Computed values

Q: What does HSE06 give for Cu2PtSc2 (I4/mmm, No. 139)?
A: The N(E) within ~0.2 eV of E_F is 0.353 states/eV per atom.

Task: estimate the r2SCAN result for GaSc4C2Sb (P-6m2, No. 187).
Answer: E_form -0.80 eV/atom